Simulation summary

| formula | system | method | remark | result |
|---|---|---|---|---|
| adsorbate-free Ru (0001) facet | surface Ru atom (bonded to 9 Ru, and to N of the adsorbate; 0.1 Å above the adsorbate-free surface's top heavy atom; one of 3 alike) beside intact adsorbed Ta(NtBu)(NEt2)3, 0.63 nm⁻² coverage | PBEsol ΔSCF on r2SCAN+rVV10 geometries | its lab check passed, but had no case like this | Ru 3d5/2 BE (vs. E_F, one-point calibration to experiment) 279.83 eV; Ru 3d5/2 CLS relative to the substrate component -0.16 eV |
| Pt(111), with a quarter layer of O in fcc hollows (2×2) | Ru atom (in C5H5Ru; bonded to 5 C, and to O and 2 Pt of the surface) of the adsorbed product of the step RuCp2 → Ru(C5H5)* + C5H5*, coverage 0.94 per nm² | RPBE ΔSCF on r2SCAN+rVV10 geometries | its lab check passed, but had no case like this; the program warned about the relaxation's electronic state; its calibration, in a metal, may not carry over; the product may have lower forms; less sure for a transition metal in a compound | Ru 3d5/2 BE (vs. E_F, one-point calibration to experiment) 280.20 eV |
| bare RuAl(110) | surface Ru atom (bonded to 6 Al and 4 Ru, and to N of the adsorbate; 0.1 Å above the adsorbate-free surface's top heavy atom) beside intact adsorbed EtNH2, coverage 1.00 per nm² | RPBE ΔSCF on r2SCAN+rVV10 geometries | its lab check passed, but had no case like this; its calibration, in a metal, may not carry over | Ru 3d5/2 BE (vs. E_F, one-point calibration to experiment) 278.89 eV |